First-principles data

1. W monomer on Al(111) with a quarter of the first-layer atoms replaced by Zr: r2SCAN+rVV10 (remark: the adatom is only metastable, as it can enter the surface; the adatom is metastable, as it's lower once it enters or rearranges the surface; functionals disagree on its spin; the added element's arrangement is assumed) nearest-neighbor Al distance at the lowest-energy site 2.38 Å, height h at the preferred adsorption site, above the top atom of the clean surface 1.45 Å, adatom local spin magnetic moment, magnitude, by Hirshfeld analysis at the energetically most favorable site 1.28 μB